crystal, symmetry, method, "calculated direct gap Eg,dir [eV]"
AlNbO4, Pnc2, evGW@r²SCAN, 6.082